With rev-vdW-DF2, we obtain for InCuNiSn in Pmn2_1 (cell parameters taken from AgCuNiSn) a N(E) within ~0.2 eV of EF of 0.373 states/eV per atom.

With PBE+D3(BJ), we obtain for Cu2Cl3 in R-3c a N(E) within ~0.2 eV of EF of 0.575 states/eV per atom, a spin polarization around the Fermi energy of -99.50 % and a largest atomic spin magnetic moment of 0.311 μ_B.

Calculations on Sn2SSe in R-3m (cell parameters taken from Pb2SSe) with PBEsol yield a nearest-neighbor distance averaged over all atoms of 2.982 angstrom and an average distance from the Sn site to its 6 nearest neighbors of 3.002 angstrom.

Calculations on Au2CuCl3 in P-3m1 with PBEsol (remark: doubtful) yield a N(E) within ~0.2 eV of EF of 0.203 states/eV per atom.

With PBE, we obtain for Fe3Ni2 in C2/m (uniaxial [001] strain of -1.5%) a magnetic moment of 1.80 Bohr magnetons per atom. When unstrained Fe0.6Ni0.4 (alloy, Fm-3m) is measured, the saturation moment per atom is 1.82 μB.

Calculations on α-silicon nitride (biaxially strained by +0.5% in the (0001) plane) with PBEsol yield an average electron effective mass of 0.71 m_0. Measurements on Si3N4 (amorphous) find an electron mass of 0.5 m_e (film, approximate value).

With r²SCAN+D3(BJ), we obtain for LaAg2 in P6/mmm a calculated energy gap of 0.00 eV.

With PBE+D3(BJ), we obtain for Pt3SSe5 in P3m1 a lattice parameter a of 3.741 angstrom, a c-axis lattice parameter of 14.34 angstrom, a ρ_calc of 9.675 g cm⁻³, a nearest-neighbor distance averaged over all atoms of 2.501 angstrom, a d_min(Se–first shell) of 2.508 angstrom and a distance from Se to its farthest first-shell neighbor of 2.520 angstrom.